According to SOGGA, a neutral missing copper atom (site 1 of 4) in tetragonal Cu9ZnGa2 (P4/mmm, no. 123) (periodic cell with 48 atoms) has an electronic density of states near the Fermi level (within about 0.4 eV) of 0.293 states/eV per atom.